DFT results

When Sn2O3 [R-3] is calculated with DFT-HSE06, the calculated band gap is 3.54 eV.

We ran HSE06 with spin-orbit coupling on Pb$_{2}$O$_{3}$ [R$\bar{3}$] and found that its calculated band gap is 2.58 eV.